Calculated properties

We ran DFT-HSE06 on triclinic lanthanum scandium gallium oxide (La4ScGa3O12) (P-1) (on the lattice of La4AlGa3O12) and found that its computed direct band gap is 6.346 eV, its G_VRH is 98.14 GPa, its aggregate Young's modulus Y (VRH) is 256.3 GPa, its ν (Hill average) is 0.306, its polycrystalline longitudinal elastic wave velocity vl is 6.975 km s⁻¹ and its vt (polycrystal) is 3.687 km s⁻¹.

When an ultrathin sheet of niobium disulfide is calculated with DFT-PBEsol, the average nearest-neighbour interatomic distance is 2.461 Å, the thickness t measured between outermost atomic centres is 3.080 Å, the a is 3.324 Å and the mean bond length between the Nb site and its 6 nearest neighbours is 2.461 Å.

We ran DFT-PBEsol on NbCu3 (Fm-3m) and found that its bulk modulus K is 183 GPa.

When monoclinic tantalum titanium platinum selenide (TaTiPtSe6) (Cm) is calculated with DFT-HSE06, the computed Eg is 0.00 eV.

When orthorhombic Ti2ZnGa3 intermetallic (Cmmm) (-1.5% uniaxial strain along [100], other dimensions held) is calculated with DFT (LDA), the computed Eg is 0.00 eV.

When triclinic C16H4Cl4N4 (P-1) (at 1.5 GPa) is calculated with DFT-r2SCAN, the computed direct band gap is 1.753 eV.

When tetragonal tantalum palladium antimonide (TaPd6Sb) (P4/mmm) is calculated with DFT-HSE06, the heat of formation is -0.58 eV per atom.

We ran DFT-PBEsol on monoclinic In2Ga2P3Sb (Cm) (+1.5% biaxial strain in the (010) plane) and found that its a is 13.96 Å, its lattice parameter b is 4.054 Å, its cell parameter along the c axis is 7.252 Å, its density is 4.794 g/cm^3, its average nearest-neighbour interatomic distance is 2.485 Å and its minimum first-shell coordination distance d_min of In is 2.509 Å.

When tetragonal nickel aluminum selenide (Ni5AlSe2) (I4/mmm) (+0.75% biaxial strain in the (001) plane) is calculated with r²SCAN+rVV10, the electronic density of states near the Fermi level (within about 0.2 eV) is 0.542 states/eV per atom, the E_strained − E_unstrained is 0.762 meV/atom and the average in-plane stress (tensile positive) is 1.193 GPa.

We ran DFT-HSE06 on SbF3 (P63/mmc) and found that its computed direct band gap is 5.551 eV and its median ħω of optical transitions is 8.193 eV.

When rhombohedral Cd5Hg3Se6Te2 (R3m) (-0.75% uniaxial strain along [1-100]) is calculated with MACE-MPA-0 (machine-learned potential), the volume is 32.2 Å^3/atom.

We ran DFT (LDA) on tetragonal manganese gallium germanide (MnGaGe) (P4/nmm) (no spin) and found that its electronic density of states near the Fermi level (within about 0.4 eV) is 0.993 states/eV per atom.

When tetragonal Ni2CuAl intermetallic (P4/mmm) is calculated with DFT-PBEsol, the Debye temperature ΘD from the average sound velocity is 506.8 K.

We ran PET-OMat-S (machine-learned potential) on trigonal Sc4TiMnCu6 intermetallic (P-3m1) and found that its bulk modulus K is 93 GPa.

We ran DFT-HSE06 on Ni2Fe2Co2Pd (Cm) (R3m order with 25% unlike pairs) (remark: doubtful: it includes the strain energy of another functional's geometry) and found that its relative energy taking the Pm atomic ordering with 46% unlike-species pairs as zero is 15.97 meV/atom.

When monoclinic Ba2Sb2O7 (C2/m) is calculated with DFT-PBEsol, the volume is 19.8 Å^3/atom.